Computed values

Ba₂LuO₃Cl (P4/nmm, #129) by r²SCAN -> ρ_calc 6.36 g/cm3, energy relative to competing phases -16 meV atom⁻¹, crystal binding energy relative to isolated atoms 5.88 eV atom⁻¹
BBi₃N (P2, #3), spin-restricted by r²SCAN -> ρ_calc 8.29 g/cm3, crystal binding energy relative to isolated atoms 4.08 eV atom⁻¹, Fermi-level density of states 0.05 per eV per atom